DFT results

We ran DFT-r2SCAN on L12 Ni3Sn (space group Pm-3m, cubic) and found that its formation enthalpy is -0.12 eV/atom. When Ni3Sn (LT, P63/mmc) is measured, the formation enthalpy is -93.8 kJ/mol (298 K).
When Ne63Br (space group Fm-3m, cubic) is calculated with rev-vdW-DF2, the formation enthalpy is -0.01 eV/atom.